DFT results

DFT-HSE06 gives AgCdGaTe2Se (space group Cc, #9) (ε_biax = +3% in the (100) plane, all other strains zero) (remark: doubtful: two programs disagree under PBEsol) an energy difference ΔE with respect to the unstrained lattice of 16.83 meV atom⁻¹.
rVV10 predicts that C18H18Cl2N2O2 (space group P-1) (-3% biaxial strain in the (010) plane, other dimensions held) has an energy difference ΔE with respect to the unstrained lattice of 1.882 meV atom⁻¹ and a half-trace of the in-plane stress tensor (compression negative) of -1.169 GPa.
DFT-PBEsol gives delafossite AgInO2 (space group R-3m) (-3% biaxial strain in the (11-20) plane, other dimensions held) an energy difference ΔE with respect to the unstrained lattice of 31.11 meV atom⁻¹ and a half-trace of the in-plane stress tensor (compression negative) of -11.82 GPa.
rigid-ion Morse (force field) gives Ca2SnO4 (space group Pbam, #55) ((001) biaxial strain, ε = -1.5%) an energy difference ΔE with respect to the unstrained lattice of 4.725 meV atom⁻¹ and a half-trace of the in-plane stress tensor (compression negative) of -3.885 GPa.
PET-OMat-S (machine-learned potential) gives Ni3Se4 (space group Fd-3m) (+1% biaxial strain in the (001) plane) an energy difference ΔE with respect to the unstrained lattice of 1.208 meV atom⁻¹ and a half-trace of the in-plane stress tensor (compression negative) of 1.066 GPa.
MACE-MPA-0 (machine-learned potential) predicts that NiPt (space group P2/m, #10) (ε = +3% along [001], all other strain components zero) has an energy difference ΔE with respect to the unstrained lattice of 11.45 meV atom⁻¹ and a tension-positive uniaxial stress of 8.635 GPa.
DFT-PBEsol predicts that ZnGa3 (space group P4/mmm, #123) (uniaxial strain ε = +0.5% along [110]) (remark: doubtful) has an energy difference ΔE with respect to the unstrained lattice of 0.041 meV atom⁻¹.
PET-OMat-S (machine-learned potential) predicts that beta-Ga2Se3 (strained +1.8% in shear between [100] and [010]) has an energy difference ΔE with respect to the unstrained lattice of 0.525 meV atom⁻¹ and a shear stress of 0.369 GPa.
DFT-r2SCAN gives Ga3AlP2As2 (space group Fmm2, #42) ((100) biaxial strain, ε = +0.5%) an energy difference ΔE with respect to the unstrained lattice of 0.541 meV atom⁻¹ and a half-trace of the in-plane stress tensor (compression negative) of 0.888 GPa.
DFT-PBEsol gives BaNiO2 (space group Cmcm) (+2.4% biaxial strain in the (100) plane, other dimensions held) (remark: doubtful: two programs disagree under PBEsol) an energy difference ΔE with respect to the unstrained lattice of 10.38 meV atom⁻¹.
DFT-PBEsol gives CdHfF6 (space group P4/mmm, #123) (ε_biax = -2.25% in the (001) plane, all other strains zero) an energy difference ΔE with respect to the unstrained lattice of 16.90 meV atom⁻¹ and a half-trace of the in-plane stress tensor (compression negative) of -6.221 GPa.
PET-MAD-S 1.6 (machine-learned potential) predicts that MoCuAl2 (space group P4/mmm, #123) ((100) biaxial strain, ε = +2.4%) has an energy difference ΔE with respect to the unstrained lattice of 8.152 meV atom⁻¹ and a half-trace of the in-plane stress tensor (compression negative) of 3.330 GPa.
DFT-PBEsol gives Y3InS6 (space group Cmc21) (-0.75% uniaxial strain along [100]) an energy difference ΔE with respect to the unstrained lattice of 0.494 meV atom⁻¹ and a tension-positive uniaxial stress of -0.873 GPa.
SevenNet-0 (machine-learned potential) predicts that Zr4Co3NiSi4 (space group I-42m, #121) ((001) biaxial strain, ε = +1%) has an energy difference ΔE with respect to the unstrained lattice of 2.515 meV atom⁻¹ and a half-trace of the in-plane stress tensor (compression negative) of 2.428 GPa.
PET-OMat-S+D3(BJ) (machine-learned potential) predicts that CaGa4O7 (space group C2/c, #15) (strained +4.5% in shear between [100] and [010]) has an energy difference ΔE with respect to the unstrained lattice of 1.786 meV atom⁻¹ and a shear stress of 0.912 GPa.
MACE-MPA-0 (machine-learned potential) predicts that IrAgCu2Al4 (space group P3m1) (-1.6% uniaxial strain along [0001]) has an energy difference ΔE with respect to the unstrained lattice of 2.414 meV atom⁻¹ and a tension-positive uniaxial stress of -3.268 GPa.
SevenNet-l3i5 (machine-learned potential) predicts that Si3C2Ge (space group Cm, #8) (ε_biax = +1.5% in the (001) plane, all other strains zero) has an energy difference ΔE with respect to the unstrained lattice of 4.909 meV atom⁻¹ and a half-trace of the in-plane stress tensor (compression negative) of 3.730 GPa.
DFT-PBEsol gives MgCdZn4O6 (space group P3, #143) ((0001) biaxial strain, ε = +1.5%) an energy difference ΔE with respect to the unstrained lattice of 2.973 meV atom⁻¹ and a half-trace of the in-plane stress tensor (compression negative) of 2.638 GPa.
PET-OMat-S (machine-learned potential) predicts that Y2ScZn6Al6 (space group Fmmm) (+2.4% uniaxial strain along [001], other dimensions held) has an energy difference ΔE with respect to the unstrained lattice of 4.284 meV atom⁻¹ and a tension-positive uniaxial stress of 3.050 GPa.
PET-OMat-S (machine-learned potential) predicts that U3ReO12 (space group Im-3m, #229) (ε_biax = +2.25% in the (110) plane, all other strains zero) has an energy difference ΔE with respect to the unstrained lattice of 16.42 meV atom⁻¹ and a half-trace of the in-plane stress tensor (compression negative) of 6.366 GPa.
PET-OMat-S (machine-learned potential) gives IrNiCu3Al5 (space group Cm, #8) (strained +1.5% in shear between [100] and [010]) an energy difference ΔE with respect to the unstrained lattice of 0.726 meV atom⁻¹ and a shear stress of 1.094 GPa.
PET-MAD-S 1.6+D3(BJ) (machine-learned potential) gives In4GaB2P7 (space group Imm2, #44) ((010) biaxial strain, ε = +1%) an energy difference ΔE with respect to the unstrained lattice of 1.952 meV atom⁻¹ and a half-trace of the in-plane stress tensor (compression negative) of 1.516 GPa.
DFT (LDA) gives Ba2MgSeO6 (space group Fm-3m, #225) ((001) biaxial strain, ε = -1.2%) an energy difference ΔE with respect to the unstrained lattice of 2.742 meV atom⁻¹ and a half-trace of the in-plane stress tensor (compression negative) of -2.931 GPa.
MACE-MPA-0 (machine-learned potential) predicts that ScAl3N4 (space group R3m, #160) (ε_biax = -2.25% in the (11-20) plane, all other strains zero) has an energy difference ΔE with respect to the unstrained lattice of 15.19 meV atom⁻¹ and a half-trace of the in-plane stress tensor (compression negative) of -9.606 GPa.